formula, space group, case, functional, remark, ordinary weak-field Hall coefficient at 295 K (negative if electron-like) (field along a) [×10⁻¹⁰ m³/C], ordinary weak-field Hall coefficient at 295 K (negative if electron-like) (field along b) [×10⁻¹⁰ m³/C], ordinary weak-field Hall coefficient at 295 K (negative if electron-like) (field along c) [×10⁻¹⁰ m³/C], ordinary weak-field Hall coefficient at 295 K (negative if electron-like) (averaged over directions) [×10⁻¹⁰ m³/C]
YPdGa2, "Cmcm, no. 63", "r2SCAN structure, axes a < c < b", r2SCAN + spin-orbit coupling + Boltzmann transport with a constant mean free path, the same calculation in r2SCAN missed its lab check, 3.24, 5.72, 3.59, 4.19